1. C₂₄H₂₈LiN₈PrS₄ (#82): r²SCAN+rVV10 me* in the ab plane 2.9 m₀
2. FeICl₅ (#15): r²SCAN+U+rVV10 electron m* at 5° relative to the a–b plane normal 0.57 m₀, me* along b 6.8 m₀, electron effective mass at 5° from the a axis 12 m₀
3. LuNaTe₂ (#164): r²SCAN+rVV10 me* in the ab plane 0.42 m₀, effective mass of electrons along the crystallographic c axis 5.1 m₀
4. AlBi₃O₆ (#36): r²SCAN electron m* (∥ a) 0.53 m₀, effective mass of electrons along the crystallographic c axis 0.98 m₀, me* along b 1.3 m₀
5. Ga₂GeSe (#122): r²SCAN me* in the ab plane 0.061 m₀, effective mass of electrons along the crystallographic c axis 0.062 m₀
6. InGe₂NbO₈ (#119): r²SCAN me* in the ab plane 1.6 m₀, effective mass of electrons along the crystallographic c axis 2.1 m₀
7. HfAt₂O₇ (#63): r²SCAN effective mass of electrons along the crystallographic c axis 0.89 m₀, me* along b 1.8 m₀, electron m* (∥ a) 2.0 m₀
8. AuS2Cl2 (P-1): r²SCAN+rVV10 electron effective mass me* at 18° to [111] 0.65 m₀, electron effective mass me* at 23° to [11̄1] 1.8 m₀, electron effective mass me* at 13° to [110] 15 m₀
9. NpCe₂Cs₃Te₆ (#12): r²SCAN+rVV10 electron m* (∥ a) 17 m₀, me* along b 19 m₀
10. BaMnTeO6 (P312): r²SCAN+U me* in the ab plane 12 m₀, effective mass of electrons along the crystallographic c axis 16 m₀
11. C₁₈H₁₂CrF₆ (#2): r²SCAN+rVV10 electron effective mass at 14° from the a axis 1.1 m₀, electron effective mass at 17° from the normal to the ac plane 1.6 m₀, electron m* at 2° relative to the a–b plane normal 3.8 m₀
12. Tl2CrNpO8 (Cmmm): r²SCAN effective mass of electrons along the crystallographic c axis 13 m₀, me* along b 46 m₀, electron m* (∥ a) 48 m₀
13. yttrium orthosilicate (#62): r²SCAN effective mass of electrons along the crystallographic c axis 0.67 m₀, me* along b 0.75 m₀, electron m* (∥ a) 0.91 m₀
14. barium indate (#123): r²SCAN me* in the ab plane 0.20 m₀, effective mass of electrons along the crystallographic c axis 0.33 m₀
15. InBiTl₂Cl₆ (#146): r²SCAN+rVV10 me* in the ab plane 4.1 m₀, effective mass of electrons along the crystallographic c axis 0.55 m₀
16. LiCO2Br (Pmmn): r²SCAN+rVV10 effective mass of electrons along the crystallographic c axis 0.46 m₀, electron m* (∥ a) 0.50 m₀, me* along b 0.65 m₀
17. AuCuF₆ (#148): r²SCAN me* in the ab plane 1.4 m₀, effective mass of electrons along the crystallographic c axis 0.88 m₀
18. Cs₃ErAs₂O₈ (#164): r²SCAN me* in the ab plane 0.41 m₀, effective mass of electrons along the crystallographic c axis 0.50 m₀
19. TiCeO₄ (#13): r²SCAN effective electron mass at 19° to the a* axis 5.0 m₀, electron m* at 19° relative to the c axis 22 m₀, me* along b 28 m₀
20. K₂TeF₇ (#15): r²SCAN me* along b 7.4 m₀, effective electron mass at 19° to the a* axis 24 m₀
21. Sn₂TlKBr₆ (#146): r²SCAN+rVV10 me* in the ab plane 1.1 m₀, effective mass of electrons along the crystallographic c axis 1.9 m₀
22. AlAg₂BS₄ (#82): r²SCAN me* in the ab plane 0.27 m₀, effective mass of electrons along the crystallographic c axis 0.28 m₀
23. In₂SrN₂ (#194): r²SCAN me* in the ab plane 0.16 m₀, effective mass of electrons along the crystallographic c axis 0.080 m₀
24. CaK₂RbI₅ (#71): r²SCAN+rVV10 electron m* (∥ a) 0.38 m₀, effective mass of electrons along the crystallographic c axis 0.38 m₀, me* along b 0.44 m₀
25. PbAg₂SrBr₆ (#148): r²SCAN+rVV10 me* in the ab plane 0.54 m₀, effective mass of electrons along the crystallographic c axis 2.3 m₀
26. NaLuAs2O7 (C2): r²SCAN electron effective mass me* at 3° to [101̄] 0.41 m₀, electron effective mass me* at 23° to [101] 0.51 m₀, me* along b 0.56 m₀
27. AlPSe₄ (#23): r²SCAN+rVV10 effective mass of electrons along the crystallographic c axis 0.55 m₀, me* along b 0.76 m₀, electron m* (∥ a) 1.1 m₀
28. UAcCe₂S₈ (#47): r²SCAN me* along b 8.7 m₀, electron m* (∥ a) 13 m₀, effective mass of electrons along the crystallographic c axis 35 m₀
29. RhPrO₃ (#62): r²SCAN electron m* (∥ a) 1.5 m₀, effective mass of electrons along the crystallographic c axis 1.5 m₀, me* along b 45 m₀
30. C₁₆H₁₅CdClN₂O₂S (#2): r²SCAN+rVV10 electron m* (∥ a) 3.2 m₀, electron effective mass at 6° from the b axis 26 m₀
31. MgSn(SO4)2 (C2/m): r²SCAN me* along b 1.1 m₀, electron m* at 11° relative to the c axis 1.5 m₀, effective electron mass at 11° to the a* axis 2.4 m₀
32. rubidium tellurite (#147): r²SCAN me* in the ab plane 1.0 m₀, effective mass of electrons along the crystallographic c axis 2.0 m₀